Crystal; Case; Theory; Calculated band gap [eV]
Ca2YGa6; (10-10) film, about 13 Å thick ({11-20} on the underlying hexagonal axes), with Cd for the outermost Ca; HSE12s+SOC; 0.0